When Mn$_2$ZnC (R3m, No. 160) is calculated with r²SCAN, the shortest Mn–C bond length is 1.97 Å and the shortest Mn–Zn bond length is 2.70 Å.